{"compound": "monoclinic intermetallic Rh2Zn6Ga", "space_group": "C2/m", "method": "DFT (r2SCAN)", "remark": "metallic, and in good metals electrons carry most of the heat", "bulk over shear modulus": 2.80, "longitudinal sound speed [km/s]": 4.71, "transverse sound speed [km/s]": 2.32, "mean sound speed [km/s]": 2.60, "Debye temperature [K]": 324, "minimum lattice thermal conductivity [W/(m K)]": 0.91}